Calculated properties

crystal & symmetry & case & method & result \\
\hline
FeMoO4 (ferrous molybdate) & F-43m & Ta at the Mo position, 1 in 4 & r2SCAN & electronic DOS in a window of about ±0.4 eV centered on the Fermi energy 0.324 states/eV per atom; spin polarization near the Fermi level -100 %; cell spin magnetic moment 17 Bohr magnetons; largest on-site spin moment 3.587 Bohr magnetons \\
intermetallic Sr4Mg3Al & P4/mmm & neutral Mg-on-Sr antisite defect (8-fold site), 32-atom cell & LDA & electronic DOS in a window of about ±0.4 eV centered on the Fermi energy 0.820 states/eV per atom \\